OH-terminated α-Al₂O₃(0001) with 15.3 bridging OH nm⁻², band of the O-H stretch of OH bonded to two Al (the lower in wavenumber of 2 such; 3 modes per cell) at the reacting site before the step O-H* + MoF6 → O-MoF5* + HF, 1.4 nm² supercell
functional: r2SCAN+rVV10
average length of the stretching bonds: 0.961 Å
bond-parallel Cartesian force constant k_∥ between the two bonded atoms: 49.2 eV/Å²